DFT results

- aluminum- and fluorine-doped tetragonal HfO$_{2}$ (space group P42/nmc) with Al on 12.5% of the cation sites and F on 6.25% of the anion sites, stress-free, one quasi-random Hf28Al4O60F4 cell: r²SCAN (remark: not checked against measurements; the tetragonal cell is distorted, and is tetragonal only on average) theoretical band gap (counting any defect levels) 5.0 eV
- monolayer WSe2 on a polar monolayer of α-In2Se3-type Ga2Se3, 2×2 on √3×√3 cells, rotated by 30°, the polar layer strained to fit, the polar layer's dipole towards WSe2, which lies on its fourfold side: optB86b-vdW (remark: not checked against measurements) theoretical band gap 1.1 eV
- BaTiO$_{3}$ with the perovskite structure, (111) film clamped to the lattice of SrRuO3, space group R3m: G0W0@PBEsol on r2SCAN+rVV10 geometries (remark: not checked against measurements) theoretical band gap 4.1 eV
- wurtzite-type GaN with scandium substituted on 50% of the cation sites, stress-free, one quasi-random Ga24Sc24N48 cell, uniform polarization reversal through the layered hexagonal structure: HSE06 on r2SCAN+rVV10 geometries theoretical band gap (at the transition state) 2.5 eV
- rock salt Al0.67Sc0.33N with compensating vacancies on 4.17% of the cation sites and compensating vacancies on 4.17% of the N sites, stress-free, one quasi-random Al30Sc16N46 cell: LDA (remark: the same calculation in HSE06 missed its lab check) theoretical band gap (counting any defect levels) 1.3 eV
- polar orthorhombic (Pca21) ZrO$_{2}$ with Ba on 3.12% of the cation sites and compensating vacancies on 1.56% of the O sites, (111) film at -2% biaxial strain, one quasi-random Zr31BaO63 cell: PBEsol (remark: not checked against measurements) theoretical band gap (counting any defect levels) 3.7 eV
- bilayer of GaSe-type In2SSe (S-In-In-Se from the bottom) on InSe in AbbA BccB stacking, sites lettered from the bottom, anions in capitals, strained to a common lattice: r2SCAN+rVV10 (remark: not checked against measurements) theoretical band gap 1.5 eV
- tetragonal (P42/nmc) Hf0.5Zr0.5O2, clamped to the polar phase's (001) plane at -2% biaxial strain, in its own lowest orientation, one quasi-random Hf16Zr16O64 cell: HSE06 on r2SCAN+rVV10 geometries (remark: not checked against measurements) theoretical band gap 5.8 eV
- Ce-substituted Pbca ZrO$_{2}$ (antipolar orthorhombic), Ce/(all cations) = 25%, stress-free, one quasi-random Zr24Ce8O64 cell: LDA (remark: not checked against measurements) theoretical band gap (counting any defect levels) 2.1 eV
- monoclinic (P21/c) Hf0.5Zr0.5O2 with Se on 3.12% of the anion sites, stress-free, one quasi-random Hf16Zr16O62Se2 cell: PBEsol (remark: not checked against measurements) theoretical band gap (counting any defect levels) 2.0 eV
- Be-substituted Pbca Hf$_{0.5}$Zr$_{0.5}$O$_{2}$ (antipolar orthorhombic), Be/(all cations) = 9.38%, compensating O vacancy site fraction = 4.69%, stress-free, one quasi-random Zr15Hf14Be3O61 cell: LDA (remark: not checked against measurements) theoretical band gap (counting any defect levels) 3.7 eV
- Ca-doped SrTiO$_{3}$ perovskite (4 Ca replacing Sr per 8 f.u.), one quasi-random cell, (001) film clamped to the lattice of SrVO3, space group Pm: DD-PBE0 on r2SCAN+rVV10 geometries (remark: not checked against measurements; for one orientation of the dopants) theoretical band gap 3.7 eV
- Y,Ge-codoped m-HfO$_{2}$ (P21/c), 12.5% Y and 6.25% Ge per cation site, compensating V_O on 3.12% of O sites, stress-free, one quasi-random Hf26Y4Ge2O62 cell: HSE06 on r2SCAN+rVV10 geometries (remark: not checked against measurements) theoretical band gap (counting any defect levels) 5.3 eV
- planar-constrained hexagonal h-Ga$_{0.75}$Sc$_{0.25}$N with 2.08% of the cations replaced by Lu, stress-free, one quasi-random Ga35Sc12LuN48 cell: HSE06 on r2SCAN+rVV10 geometries (remark: this method missed its lab check) theoretical band gap (counting any defect levels) 2.7 eV
- Zr-doped SrTiO$_{3}$ perovskite (6 Zr replacing Ti per 8 f.u.), one quasi-random cell, stress-free, space group P21: DD-PBE0 on r2SCAN+rVV10 geometries (remark: not checked against measurements) theoretical band gap 4.9 eV
- wurtzite-type Al$_{0.75}$Sc$_{0.25}$N with lanthanum substituted on 16.7% of the cation sites, stress-free, one quasi-random Al28Sc12La8N48 cell, lowest unconstrained path found for polarization reversal in 48 formula units: HSE06 on r2SCAN+rVV10 geometries theoretical band gap (at the transition state) 3.1 eV